DFT results

GFN1-xTB (tight binding) gives tetragonal In$_{4}$P$_{3}$Sb (No. 121) (remark: without LO-TO splitting) a highest phonon wavenumber at q = 0 (without LO–TO splitting) of 337 cm-1.
DFT-LDA gives Sb3GaN2As2 (Cmm2) (remark: doubtful: it includes the strain energy of another functional's geometry) a formation energy per atom of 0.29 eV per atom.
r²SCAN gives PbGe3 (R3m) a formation energy per atom of 0.18 eV per atom.
GGA-PBEsol predicts that tetragonal MgZn$_{3}$O$_{4}$ (No. 115) has a lowest optical phonon frequency at Γ (imaginary shown as negative) of 99.73 cm-1.
DFT-LDA gives tetragonal CaLa$_{2}$Hg$_{3}$ (No. 123) a cell volume per atom of 26.5 Å³/atom.
SevenNet-0 (machine-learned potential) gives Cd2Pb2SSe3 (P3m1) a formation energy per atom of -0.52 eV per atom.
PBEsol+DMFT predicts that Sc2Ni2Si (Immm) has a largest long-lived d-shell local moment in the paramagnetic state of 0.049 μ_B, a maximum equal-time d-shell moment of 0.990 μ_B and a quasiparticle mass enhancement of 1.065.
SevenNet-l3i5 (machine-learned potential) gives cubic CaLiYIn (No. 216) (cell parameters taken from CaLiScIn) (remark: without LO-TO splitting) a highest phonon wavenumber at q = 0 (without LO–TO splitting) of 220 cm-1.
SCAN+rVV10 predicts that tetragonal Ta$_{5}$Rh (No. 123) ((001) plane strained biaxially by -2%) has a cell volume per atom of 16.5 Å³/atom.
GGA-PBEsol gives GeSi5N8 (F-43m) (+1.6% uniaxial strain along [111]) a strain energy of 4.620 meV/atom and an axial stress under uniaxial loading (tensile positive) of 10.76 GPa.
PET-OMat-S (machine-learned potential) gives cubic NbPtAg$_{4}$ (No. 216) (cell parameters taken from NbPtCu$_{4}$) (remark: without LO-TO splitting) a highest phonon wavenumber at q = 0 (without LO–TO splitting) of 531 cm-1.
r²SCAN gives PtCuAg2 (P4mm) a cell volume per atom of 15.3 Å³/atom.
PET-OMat-S (machine-learned potential) predicts that W2Co2TiHf (Imm2, orthorhombic) has a formation energy per atom of -0.13 eV per atom.
AM05 predicts that MgAs2 (P21/m) has a cell volume per atom of 19.9 Å³/atom.
DFT-LDA gives Ba2SeH2 (I4/mmm) an electron band mass of 0.44 m₀.
r²SCAN predicts that ScCdNi4 (F-43m) has a lowest optical phonon frequency at Γ (imaginary shown as negative) of 137.6 cm-1.